Calculated properties

Formula & Space group & System & Functional & Remark & Result \\
\hline
PdRh$_2$Hf & P4/mmm, #123 & - & r2SCAN-L & - & volume per atom 15.5 Å3/atom \\
Ba$_2$NI & P6$_3$/mmc, #194 & under 0.5 GPa pressure & rev-vdW-DF2 & - & calculated min. direct gap 1.299 eV \\
NbW4Mo & P3m1 & - & GGA-PBEsol & doubtful & average DOS within approximately ±0.2 eV of the Fermi level 0.388 states/eV per atom \\
CoNb$_4$ & I4/m, #87 & - & GGA-PBEsol & - & min. optical phonon freq. at Γ (imag. as negative) 133.6 cm-1 \\
Zn$_3$NbTi$_2$ & P4/mmm, #123 & - & v2-sregTM & - & average DOS within approximately ±0.2 eV of the Fermi level 0.914 states/eV per atom \\
Ni$_2$B (dinickel boride) & P6$_3$/mmc, #194 & - & HSE06 & - & min. optical phonon freq. at Γ (imag. as negative) 71.09 cm-1 \\
MoCo & P4/mmm & - & LDA (VWN) & - & average DOS within approximately ±0.2 eV of the Fermi level 0.651 states/eV per atom; average v$_F$ 5.253 10⁵ m/s \\
Al$_2$Ga$_2$In$_3$As$_7$ & I$\bar{4}$m2, #119 & - & TPSS & doubtful: it includes the strain energy of another functional's geometry & formation energy from the elements -0.30 eV/atom \\